According to GFN1-xTB (tight binding), 3R-MoSe2 [R3m] (-1% biaxial strain in the (0001) plane) (remark: doubtful: it relaxed to a cell whose proportions differ from the given one's by over 8%) has a strain energy per atom of 1.958 meV per atom and an average in-plane stress (σxx + σyy)/2 (tensile > 0) of -1.591 GPa.

According to DFT-PBE, SnGe4SeTe4 [#8] has an electron effective mass m* of 0.25 m₀.

According to DFT-PBEsol, TlCu2TaS4 [#40] (-1.2% equibiaxial strain in (001)) has an electron effective mass m* of 1.11 m₀.

At the PBE+D3(BJ) level, WS2 [P63/mmc] (+1.6% biaxial strain in the (0001) plane, other dimensions held) shows an average distance from each atom to its closest neighbor of 2.419 Å, a minimum first-shell distance around S of 2.419 Å and a maximum distance from S to its first-shell neighbors of 2.419 Å.

According to Stillinger-Weber (force field), CdZnS2 [F-43m] has an atomic volume of 22.2 Å3/atom.

According to rSCAN, YIn5N6 [#164] has an electron effective mass m* of 0.12 m₀.

At the PBE+D3(BJ) level, W3MoTe8 [#6] (P = 2 GPa) shows a maximum distance from Te to its first-shell neighbors of 2.800 Å and a volume change of -3.627 %.

At the DFT-PBE level, B2S2Te [I41md] (at 1.5 GPa) shows a static dielectric constant ε0 of 9.2.

At the DFT-PBE level, CsNiFeAs2 [#119] shows a heat of formation of -0.36 eV atom⁻¹.

According to HSE06@PBE, PbSnS2 [#156] has a calculated minimum direct band gap of 1.355 eV.

According to DFT-PBE, YZn [#221] (with the lattice vectors of LaZn) has an average distance from each atom to its closest neighbor of 3.259 Å and an avg. NN distance at the Y site (8 neighbors) of 3.259 Å.

According to DFT (r2SCAN), NaLiFe2F6 [Amm2] (spins ferromagnetic) (remark: doubtful: it includes the strain energy of another functional's geometry) has a heat of formation of -2.55 eV atom⁻¹.

According to hybrid DFT (HSE06), GeSb2S4 [#160] (P = 3 GPa) (remark: doubtful: the step to a band edge, which was taken from another method's bands, may not hold here) has a calculated band-gap energy of 0.16 eV.

At the GW (G0W0 from PBE) level, NaMgHBr2 [#47] (P = 0.5 GPa) shows a calculated band-gap energy of 5.71 eV.

At the HSE06@PBE level, BaPbSn2O6 [Amm2] (-3% biaxial strain in the (100) plane) shows a calculated minimum direct band gap of 3.927 eV.

At the DFT-PBEsol level, Mo2ReS6 [#156] shows a net magnetization of 0.03 μB per atom.